First-principles data

monoclinic TiSe3 (space group P2_1/m), temperature: 300 K by r2SCAN+rVV10 → median speed of heat-carrying phonons along the highest-κ direction 2.1 km/s, median τph (heat carriers, highest-κ direction) 5.9 ps
monoclinic AlCl3 (space group C2/m), temperature: 600 K by r2SCAN+rVV10 → median velocity of phonons carrying heat along the worst-conducting direction 1.7 km/s, median lifetime of the phonons responsible for heat conduction along the hardest heat-flow direction 6.7 ps
orthorhombic SrAl2Te2Se2 (space group Cccm), temperature: 300 K by r2SCAN+rVV10 → median speed of heat-carrying phonons along the highest-κ direction 1.5 km/s, median τph (heat carriers, highest-κ direction) 5.4 ps
monoclinic RbEu(SO4)2 (space group C2/c), temperature: 600 K by r2SCAN → median speed of heat-carrying phonons along the highest-κ direction 1.5 km/s, median τph (heat carriers, highest-κ direction) 2.3 ps
tetragonal La2MnCuAs2O2 (space group P-4m2), temperature: 300 K by r2SCAN → median velocity of phonons carrying heat along the worst-conducting direction 1.9 km/s, median lifetime of the phonons responsible for heat conduction along the hardest heat-flow direction 37 ps
BaP15 (space group P-1), at 600 K by r2SCAN+rVV10 → median velocity of phonons carrying heat along the worst-conducting direction 1.5 km/s, median lifetime of the phonons responsible for heat conduction along the hardest heat-flow direction 9.0 ps
rhombohedral MgAl2Se4 (space group R-3m), temperature: 300 K by r2SCAN+rVV10 → median speed of heat-carrying phonons along the highest-κ direction 1.9 km/s, median τph (heat carriers, highest-κ direction) 16 ps
trigonal AgPd2S3 (space group P-3m1), temperature: 300 K by r2SCAN → median speed of heat-carrying phonons along the highest-κ direction 1.3 km/s, median τph (heat carriers, highest-κ direction) 4.4 ps
Sr2InRh3O8 (space group R3m), at 300 K by r2SCAN → median velocity of phonons carrying heat along the worst-conducting direction 2.8 km/s, median lifetime of the phonons responsible for heat conduction along the hardest heat-flow direction 6.3 ps
orthorhombic BaGa2Te2S2 (space group Cccm), temperature: 600 K by r2SCAN+rVV10 → median velocity of phonons carrying heat along the worst-conducting direction 1.2 km/s, median lifetime of the phonons responsible for heat conduction along the hardest heat-flow direction 5.1 ps
tetragonal CuO (space group I4/m), temperature: 300 K by r2SCAN → median speed of heat-carrying phonons along the highest-κ direction 2.7 km/s, median τph (heat carriers, highest-κ direction) 22 ps
β-MgCl2 (space group P-3m1), at 300 K by r2SCAN+rVV10 → median velocity of phonons carrying heat along the worst-conducting direction 1.8 km/s, median lifetime of the phonons responsible for heat conduction along the hardest heat-flow direction 17 ps